Simulation summary

r2SCAN meta-GGA gives ordered Ge0.75Si0.25 (P63mc) (+4.5% shear strain between [0001] and [1-100]) a strain energy per atom of 6.807 meV/atom and a τ_shear of 2.223 GPa.
PET-OMat-S (machine-learned potential) predicts that NiPt3Ge2Si2 (Pm) (+2.4% biaxial strain in the (001) plane, other dimensions held) has a strain energy per atom of 17.46 meV/atom and an average of the two in-plane principal stresses (tension taken as positive) of 7.116 GPa.
PBE+D3 predicts that LuInGa2O6 (lutetium indium gallium oxide) (P-3m1) (-3% biaxial strain in the (0001) plane) has a strain energy per atom of 19.28 meV/atom and an average of the two in-plane principal stresses (tension taken as positive) of -9.067 GPa.
PET-MAD-S 1.6 (machine-learned potential) predicts that ordered Si0.5Sn0.5 (Pmma) (+1.5% biaxial strain in the (001) plane, other dimensions held) has a strain energy per atom of 4.898 meV/atom and an average of the two in-plane principal stresses (tension taken as positive) of 1.872 GPa.
r2SCAN meta-GGA predicts that 3C-SiC (F-43m) (+2.25% biaxial strain in the (110) plane) has a strain energy per atom of 18.34 meV/atom and an average of the two in-plane principal stresses (tension taken as positive) of 12.27 GPa.
DFT-LDA predicts that α-SnO (P4/nmm) (+3% biaxial strain in the (001) plane) (remark: doubtful: it includes the strain energy of another functional's geometry) has a strain energy per atom of 37.40 meV/atom.
SevenNet-l3i5 (machine-learned potential) predicts that Sc5AlN6 (scandium aluminum nitride) (C2/m) (-2% biaxial strain in the (001) plane) has a strain energy per atom of 12.89 meV/atom and an average of the two in-plane principal stresses (tension taken as positive) of -9.597 GPa.
DFT (PBE) predicts that GeC5Si2 (Cm) (+1% uniaxial strain along [100]) has a strain energy per atom of 1.629 meV/atom and an axial stress under uniaxial loading (tensile positive) of 5.498 GPa.
DFT (PBEsol) predicts that Ga2NAs (P3m1) (-1.2% biaxial strain in the (0001) plane) has a strain energy per atom of 3.051 meV/atom and an average of the two in-plane principal stresses (tension taken as positive) of -2.447 GPa.
MACE-MPA-0 (machine-learned potential) predicts that ordered Si0.5Ge0.25Sn0.25 (P-4m2) (-1.5% biaxial strain in the (001) plane) has a strain energy per atom of 3.238 meV/atom and an average of the two in-plane principal stresses (tension taken as positive) of -1.420 GPa.
DFT (PBE) predicts that In4SbAs3 (P-43m) (+3% biaxial strain in the (001) plane) has a strain energy per atom of 9.952 meV/atom and an average of the two in-plane principal stresses (tension taken as positive) of 1.712 GPa.
DFT (PBEsol) predicts that ferroelectric orthorhombic zirconia (-3% biaxial strain in the (001) plane) has a strain energy per atom of 30.67 meV/atom and an average of the two in-plane principal stresses (tension taken as positive) of -14.74 GPa.
GFN1-xTB (tight binding) predicts that the Ni-Cu compound NiCu7 (C2/m) (+1.2% biaxial strain in the (001) plane) has a strain energy per atom of 1.514 meV/atom and an average of the two in-plane principal stresses (tension taken as positive) of 1.110 GPa.
MACE-MPA-0 (machine-learned potential) predicts that the Co-Pd-Ni compound CoPd3Ni2 (Amm2) (+2% biaxial strain in the (001) plane) has a strain energy per atom of 7.895 meV/atom and an average of the two in-plane principal stresses (tension taken as positive) of 4.603 GPa.
DFT (PBEsol) predicts that w-boron nitride (-1.5% uniaxial strain along [11-20]) has a strain energy per atom of 3.938 meV/atom and an axial stress under uniaxial loading (tensile positive) of -14.52 GPa.
PET-OMat-S (machine-learned potential) predicts that a two-dimensional structure of PbCr2GeI2 (+1.5% biaxial strain in its plane) has a strain energy per atom of 2.462 meV/atom and a mean in-plane stress (σ_xx + σ_yy)/2 (negative in compression) of 1.001 N/m.
MACE-MPA-0 (machine-learned potential) predicts that LaYTa2O8 (lanthanum yttrium tantalum oxide) (P2) (+2% biaxial strain in the (010) plane, other dimensions held) has a strain energy per atom of 12.18 meV/atom and an average of the two in-plane principal stresses (tension taken as positive) of 6.949 GPa.
PET-OMAD-S (machine-learned potential) predicts that Al2Ga2N3As (Cm) (+0.75% uniaxial strain along [001]) has a strain energy per atom of 0.443 meV/atom and an axial stress under uniaxial loading (tensile positive) of 1.391 GPa.
PET-OMat-S (machine-learned potential) gives ordered In0.5Ga0.5As (P3m1) (-2% biaxial strain in the (10-10) plane) a strain energy per atom of 7.004 meV/atom and an average of the two in-plane principal stresses (tension taken as positive) of -2.192 GPa.
LAK predicts that Al2PAs (Cm) (+1% uniaxial strain along [100]) (remark: doubtful: it includes the strain energy of another functional's geometry) has a strain energy per atom of -0.346 meV/atom.
PET-OMat-S (machine-learned potential) gives BeZnSe2 (beryllium zinc selenide) (P3m1) (+3% shear strain between [1-100] and [0001]) a strain energy per atom of 1.901 meV/atom and a τ_shear of 0.980 GPa.
MACE-MPA-0 (machine-learned potential) gives ZnCdSSe (Pmm2) (+0.75% biaxial strain in the (100) plane) a strain energy per atom of 0.867 meV/atom and an average of the two in-plane principal stresses (tension taken as positive) of 0.744 GPa.
optB88-vdW predicts that BaAuInAs2 (barium gold indium arsenide) (P3m1) (+3% uniaxial strain along [0001], other dimensions held) has a strain energy per atom of 5.299 meV/atom and an axial stress under uniaxial loading (tensile positive) of 1.912 GPa.
PET-MAD-S 1.6 (machine-learned potential) gives Ag2CdTl (Pmm2) (-3% uniaxial strain along [100], other dimensions held) a strain energy per atom of 4.643 meV/atom and an axial stress under uniaxial loading (tensile positive) of -2.561 GPa.
DFT (PBEsol) gives Sn2TiZrBa4O12 (I4/mmm) (-1% biaxial strain in the (100) plane) a strain energy per atom of 3.189 meV/atom and an average of the two in-plane principal stresses (tension taken as positive) of -3.451 GPa.
SevenNet-l3i5 (machine-learned potential) predicts that ordered W0.5Mo0.5O3 (P21) (+1% uniaxial strain along [100]) has a strain energy per atom of 0.456 meV/atom and an axial stress under uniaxial loading (tensile positive) of 0.976 GPa.
revPBE gives a two-dimensional structure of vanadium pentoxide (+0.75% biaxial strain in its plane) a strain energy per atom of 0.673 meV/atom and a mean in-plane stress (σ_xx + σ_yy)/2 (negative in compression) of 0.882 N/m.
SevenNet-l3i5 (machine-learned potential) gives 8H-zinc sulfide (P63mc) (+2% uniaxial strain along [0001], other dimensions held) a strain energy per atom of 3.093 meV/atom and an axial stress under uniaxial loading (tensile positive) of 2.417 GPa.
MACE-MPA-0+D3(BJ) (machine-learned potential) gives Mo4S4SeTe3 (P3m1) (+4.5% shear strain between [11-20] and [1-100]) a strain energy per atom of 9.005 meV/atom and a τ_shear of 3.143 GPa.
rigid-ion Morse (force field) predicts that Ca2ZnO3 (Immm) (+3.6% biaxial strain in the (001) plane) has a strain energy per atom of 21.81 meV/atom and an average of the two in-plane principal stresses (tension taken as positive) of 7.534 GPa.
DFT (PBE) gives BST50 (Amm2) (+1.5% biaxial strain in the (001) plane) a strain energy per atom of 5.238 meV/atom and an average of the two in-plane principal stresses (tension taken as positive) of 4.474 GPa.
DFT (PBEsol) predicts that hexagonal indium nitride (+1.2% shear strain between [0001] and [1-100]) has a strain energy per atom of 0.321 meV/atom and a τ_shear of 0.568 GPa.